{"compound": "cubic La2O3", "system": "point defect Hf_La, Wyckoff site 8a, coordination number 6 with O ligands, mean distance 2.45 Å, each chemical potential equal to the energy per atom of the pure element", "method": "rev-vdW-DF2 with HSE06 band edges", "remark": "a lower state may be missing; not checked against measurements", "midgap formation energy [eV]": -0.50, "most stable charge state with the Fermi level at midgap [e]": 1}
{"compound": "GaAl3P4", "space_group": "P-43m, #215", "system": "point defect Se_P, ordered alloy, chemical potentials referenced to the elemental phases", "method": "HSE06", "remark": "not checked against measurements", "midgap formation energy [eV]": -0.31, "most stable charge state with the Fermi level at midgap [e]": 1, "defect formation energy at the valence band maximum (q = +1) [eV]": -1.46}